Computed values

According to DD-PBE0 on HSE06 geometries, a Ti-on-Al substitution next to a Ge-on-Al substitution in wurtzite AlN (charge +1, spin 1/2, about Cs symmetry, nucleus: Ti with 4 N at 1.95 to 2.11 Å, part of the defect and with the most spin) (remark: not checked against measurements) has a quadrupole coupling eQVzz/h of ⁴⁷Ti of -35.9 MHz.
At the r2SCAN on HSE06 geometries level, F on O's site next to Ti on Hf's site in monoclinic HfO2 (space group P21/c) (charge -1, spin 1, on the O site with 3 Hf at a mean 2.08 Å, about C1 symmetry, nucleus: Ti with 6 O at 2.13 to 2.34 Å and 1 F at 2.22 Å, part of the defect and with the most spin) (remark: not checked against measurements) shows a quadrupole coupling eQVzz/h of ⁴⁷Ti of 17.5 MHz.
According to PBEsol on HSE06 geometries, a Ti-on-Hf substitution next to a P-on-Si substitution in HfSiO$_{4}$ (space group I4$_{1}$/amd) (charge -3, spin 1, about C1 symmetry, nucleus: Ti with 7 O at 2.10 to 2.44 Å, part of the defect and with the most spin) (remark: not checked against measurements) has a quadrupole coupling eQVzz/h of ⁴⁷Ti of 45.7 MHz.
At the DD-PBE0 on HSE06 geometries level, a Ta-on-Ti substitution in rutile TiO$_{2}$ (space group P4$_{2}$/mnm) (charge 0, spin 1/2, about C2v symmetry, nucleus: Ti with 6 O at 1.86 to 2.03 Å, 2.86 Å from the atom with the most spin, the higher in isotropic coupling's size of 2 such) (remark: not checked against measurements; the defect's images may have set the spin's place) shows a quadrupole coupling eQVzz/h of ⁴⁷Ti of 22.4 MHz.